Fe3HPt in Pm-3m, cubic by DFT (r2SCAN) → enthalpy of formation -0.10 eV atom⁻¹
HoHfTa3C5 in Cm by DFT-PBE → enthalpy of formation -0.61 eV atom⁻¹